{"formula": "VTaN2", "sg": "Imm2", "xc": "DFT (r2SCAN)", "compression modulus [GPa]": 350}